r2SCAN+D4 run on LiBr(ClO2) [C2/m] finished: net magnetic moment = 0.00 μB/atom
r²SCAN run on ZnLa2O2S2 [P4_2/nmc, #137] finished: computed band gap = 2.88 eV
r²SCAN run on KZnAs (potassium zinc arsenide) [P6_3/mmc, #194] (remark: without LO-TO splitting) finished: highest zone-center phonon frequency = 241 cm-1
HSE06 run on AgAuTe (silver gold telluride) [Cmcm, #63] finished: net magnetic moment = 0.00 μB/atom
r2SCAN+rVV10 run on SrAl2P2 [P63/mmc] finished: net magnetic moment = 0.00 μB/atom
PET-OMAD, anharmonic (SCPH), static frequency at 300 K, on a structure that the potential relaxed and DFT didn't run on RbSbTe2 [R-3m, #166], temperature: 300 finished: static frequency of the lowest optical mode at Γ at 300 K by SCPH in a learned potential = 53 cm⁻¹
r2SCAN+rVV10 run on Pt3CuBi8 [R-3] finished: volume = 25.3 Å³/atom
r2SCAN+rVV10 run on YIrBi intermetallic [F-43m, #216] finished: formation energy = -0.70 eV/atom